Crystal & System & Functional & Remark & Result \\
\hline
a-SiO2 (4.1 OH/nm²) & reaction O-H* + MoO2Cl2 → O-MoO2Cl* + HCl at a full inhibitor layer of (dimethylamino)dimethyl(octyl)silane (bound by SiMe2(nOct)(NMe2) + H* → SiC10H23* + C2H7N; 2.8 per nm²), 1.45 nm² supercell, gas pressure 10 Pa & transition-state theory on r²SCAN+rVV10 & not checked against measurements; an unconfirmed saddle; one patch of a glass that a learned potential made; the separated products may be too high; the slab has a lower form; with estimated vibrations & log10 of the net rate per site in s⁻¹ at 250 °C, ignoring competing reactions -14.4; log10 of the net rate per site in s⁻¹ at 400 °C, ignoring competing reactions -11.3; log10 of the net rate per site in s⁻¹ at 550 °C, ignoring competing reactions -9.2 \\
Ru(0001) with a (2×2) overlayer of 0.25 ML O in hcp hollow sites & reaction MoO2Cl2 → MoO2Cl* + Cl* at a full inhibitor layer of aniline (bound by aniline → C6H6N* + ½ H2; 4.0 per nm²), less one molecule per cell,, 1.76 nm² supercell, gas pressure 10 Pa & transition-state theory on r²SCAN+rVV10 & not checked against measurements; an upper limit; with estimated vibrations & log10 of the net rate per site in s⁻¹ at 250 °C, ignoring competing reactions 4.2; log10 of the net rate per site in s⁻¹ at 400 °C, ignoring competing reactions 4.2; log10 of the net rate per site in s⁻¹ at 550 °C, ignoring competing reactions 3.6 \\
clean TiN(100) & reaction Ru(tmm)(CO)3 → Ru(tmm)(CO)2* + CO* (Ru(tmm)(CO)3 = tricarbonyl(trimethylenemethane)ruthenium) at a full inhibitor layer of dichlorodimethylsilane (bound by SiMe2Cl2 → SiC2H6Cl* + Cl*; 1.7 per nm²), less one molecule per cell,, 1.78 nm² supercell, gas pressure 10 Pa & transition-state theory on r²SCAN+rVV10 & not checked against measurements; from a constrained structure, not a true saddle; its electronic state is in doubt; the product can fall back, so it assumes a further step that takes 1 s; with estimated vibrations & log10 of the net rate per site in s⁻¹ at 150 °C, ignoring competing reactions -10.0; log10 of the net rate per site in s⁻¹ at 250 °C, ignoring competing reactions -10.7; log10 of the net rate per site in s⁻¹ at 350 °C, ignoring competing reactions -11.1 \\
bare W(110) & reaction Hf(NMe2)4 → Hf(NMe2)3* + NMe2* (Hf(NMe2)4 = tetrakis(dimethylamido)hafnium) at a full inhibitor layer of imidazole (bound by imidazole → C3H3N2* + ½ H2; 6.1 per nm²), less one molecule per cell,, 1.48 nm² cell, gas at 10 Pa & transition-state theory on rev-vdW-DF2//r²SCAN+rVV10 & not checked against measurements; the inhibitors move aside, over an unknown barrier; the product can fall back, so it assumes a further step that takes 1 s; with estimated vibrations & log10 of the net rate per site in s⁻¹ at 150 °C, ignoring competing reactions -36.6; log10 of the net rate per site in s⁻¹ at 250 °C, ignoring competing reactions -33.4; log10 of the net rate per site in s⁻¹ at 350 °C, ignoring competing reactions -31.2 \\
clean Cu(111) surface & reaction HfCl4 → HfCl4* (between the inhibitors) at a full inhibitor layer of phenylphosphonic acid (bound by PhPO3H2 → PC6H6O3* + ½ H2; 4.7 per nm²), less one molecule per cell,, 1.48 nm² supercell, gas pressure 10 Pa & transition-state theory on rev-vdW-DF2//r²SCAN+rVV10 & not checked against measurements; from a constrained structure, not a true saddle; the inhibitors move aside, over an unknown barrier; the top may be a constrained point on the way into the layer; with estimated vibrations & log10 of the net rate per site in s⁻¹ at 150 °C, ignoring competing reactions -1.4; log10 of the net rate per site in s⁻¹ at 250 °C, ignoring competing reactions -1.2; log10 of the net rate per site in s⁻¹ at 350 °C, ignoring competing reactions -1.1 \\
clean a-HfO2 surface & reaction [C2H6N]* + Ru(tmm)(CO)3 → [C2H6N]Ru(tmm)(CO)2* + CO (Ru(tmm)(CO)3 = tricarbonyl(trimethylenemethane)ruthenium) at a full inhibitor layer of (dimethylamino)trimethylsilane (bound by SiMe3(NMe2) → SiC3H9* + C2H6N*; 0.8 per nm²), 1.19 nm² supercell, gas pressure 10 Pa & transition-state theory on optB88-vdW//r²SCAN+rVV10 & not checked against measurements; an unconfirmed saddle; one patch of a glass that a learned potential made; with estimated vibrations & log10 of the net rate per site in s⁻¹ at 150 °C, ignoring competing reactions -15.2; log10 of the net rate per site in s⁻¹ at 250 °C, ignoring competing reactions -12.2; log10 of the net rate per site in s⁻¹ at 350 °C, ignoring competing reactions -10.4 \\
Ge(100)-2×1:H, with a single H on every dimer atom & reaction Ge-H* + MoO2Cl2 → Ge-(MoO2Cl2·H)*, 1.28 nm² supercell, gas pressure 10 Pa & transition-state theory on HSE06-D3(BJ)//r²SCAN+rVV10 & r2SCAN+rVV10 missed its lab check on sticking probabilities; the product can fall back, so it assumes a further step that takes 1 s; with estimated vibrations & log10 of the net rate per site in s⁻¹ at 150 °C, ignoring competing reactions -8.4; log10 of the net rate per site in s⁻¹ at 250 °C, ignoring competing reactions -9.4; log10 of the net rate per site in s⁻¹ at 350 °C, ignoring competing reactions -10.0; log10 of the net rate per site in s⁻¹ at 450 °C, ignoring competing reactions -10.5 \\
amorphous Al2O3 bearing 7.2 fluorine atoms per square nanometer & reaction [C6H6N]H* + Hf(NMe2)4 → [C6H6N]Hf(NMe2)3* + HNMe2 (Hf(NMe2)4 = tetrakis(dimethylamido)hafnium) at a full inhibitor layer of aniline (bound by aniline → aniline*; 0.9 per nm²), 1.11 nm² supercell, gas pressure 10 Pa & transition-state theory on rev-vdW-DF2//r²SCAN+rVV10 & not checked against measurements; an unconfirmed saddle; one patch of a glass that a learned potential made; the slab has a lower form; with estimated vibrations & log10 of the net rate per site in s⁻¹ at 150 °C, ignoring competing reactions 3.9; log10 of the net rate per site in s⁻¹ at 250 °C, ignoring competing reactions 2.9; log10 of the net rate per site in s⁻¹ at 350 °C, ignoring competing reactions 1.8 \\
amorphous MoO3, OH coverage 4.1 nm⁻² (native MoOx model) & reaction C4H12NSi* + H2O → C4H13NOSi + H* at a full inhibitor layer of bis(dimethylamino)dimethylsilane (bound by SiMe2(NMe2)2 + H* → SiC4H12N* + C2H7N; 2.0 per nm²), 1.46 nm² supercell, gas pressure 10 Pa & transition-state theory on optB88-vdW//r²SCAN+rVV10 & r2SCAN+rVV10 missed its lab check on layers' densities and losses; from a constrained structure, not a true saddle; one patch of a glass that a learned potential made; with estimated vibrations & log10 of the net rate per site in s⁻¹ at 150 °C, ignoring competing reactions -5.6; log10 of the net rate per site in s⁻¹ at 250 °C, ignoring competing reactions -3.3; log10 of the net rate per site in s⁻¹ at 350 °C, ignoring competing reactions -1.7; log10 of the net rate per site in s⁻¹ at 450 °C, ignoring competing reactions -0.5 \\
bare cubic TaN(100), distorted & reaction C2H3O2* → C2H3O* + O* at a full inhibitor layer of acetic acid (bound by AcOH → C2H3O2* + ½ H2; 5.2 per nm²), 1.54 nm² cell & transition-state theory on optB88-vdW//r²SCAN+rVV10 & r2SCAN+rVV10 missed its lab check on layers' densities and losses; a structure isn't fully relaxed; faster ways of decomposing weren't searched; the ideal slab's distortion is peculiar to this cell; the product can fall back, so it assumes a further step that takes 1 s; the products may lie far above their lowest places; with estimated vibrations & log10 of the net rate per site in s⁻¹ at 150 °C, ignoring competing reactions -17.5; log10 of the net rate per site in s⁻¹ at 250 °C, ignoring competing reactions -14.2; log10 of the net rate per site in s⁻¹ at 350 °C, ignoring competing reactions -11.9; log10 of the net rate per site in s⁻¹ at 450 °C, ignoring competing reactions -10.2 \\
a-Ta2O5 (4.7 OH/nm²) & reaction [C4H9O3P]H* + MoCl5 → [C4H9O3P]MoCl4* + HCl at a full inhibitor layer of butylphosphonic acid (bound by BuPO3H2 + OH* → PC4H10O3* + H2O; 4.7 per nm²), 1.27 nm² supercell, gas pressure 10 Pa & transition-state theory on HSE06-D3(BJ)//r²SCAN+rVV10 & not checked against measurements; an unconfirmed saddle; one patch of a glass that a learned potential made; the slab has a lower form; with estimated vibrations & log10 of the net rate per site in s⁻¹ at 550 °C, ignoring competing reactions -12.5 \\
a-TiO2/O-Ru(C6H6)(chd·H)* with 4.1 OH nm⁻², formed via O-H* + Ru(C6H6)(chd) → O-Ru(C6H6)(chd·H)* & reaction Ru(C6H6)(chd·H)* + H2 → RuH(C6H6)(chd·H)* + H* (with that H on an atom that held the fragment), 1.46 nm² supercell, gas pressure 10 Pa & transition-state theory on HSE06-D3(BJ)//r²SCAN+rVV10 & not checked against measurements; a by-product's leaving isn't counted; a lower path may exist; a product has no bond to the surface, and might desorb; one patch of a glass that a learned potential made; other bonds change too; the product can fall back, so it assumes a further step that takes 1 s; with estimated vibrations & log10 of the net rate per site in s⁻¹ at 150 °C, ignoring competing reactions -7.7; log10 of the net rate per site in s⁻¹ at 250 °C, ignoring competing reactions -7.6; log10 of the net rate per site in s⁻¹ at 350 °C, ignoring competing reactions -7.9; log10 of the net rate per site in s⁻¹ at 450 °C, ignoring competing reactions -8.0 \\
clean Mo(110) surface & reaction MoO2Cl2 → MoO2Cl2* (between the inhibitors) at a full inhibitor layer of hexanethiol (bound by HexSH → C6H13S* + ½ H2; 5.9 per nm²), less one molecule per cell,, 1.54 nm² supercell, gas pressure 10 Pa & transition-state theory on rev-vdW-DF2//r²SCAN+rVV10 & not checked against measurements; from a constrained structure, not a true saddle; the adsorbed precursor is ionized, so this holds only at about one per cell; the inhibitors move aside, over an unknown barrier; the reference layer relaxed to a lower form; the top may be a constrained point on the way into the layer; with estimated vibrations & log10 of the net rate per site in s⁻¹ at 250 °C, ignoring competing reactions -1.9; log10 of the net rate per site in s⁻¹ at 400 °C, ignoring competing reactions -1.6; log10 of the net rate per site in s⁻¹ at 550 °C, ignoring competing reactions -1.4 \\